DFT results

* MoO3-II [P21/m]: r2SCAN+rVV10 average phonon frequency of the Mo atoms 279 cm^-1, average phonon frequency of the O atoms 459 cm^-1
* GaGeSb [P-3m1]: r2SCAN+rVV10 mean vibrational frequency 157 cm^-1, Debye temperature ΘD based on the mean phonon frequency ⟨ω⟩ 302 K, largest frequency gap in the phonon band structure 0 cm^-1, zero-point energy 29.2 meV/atom, constant-volume specific heat capacity at 298 K 0.267 J g⁻¹ K⁻¹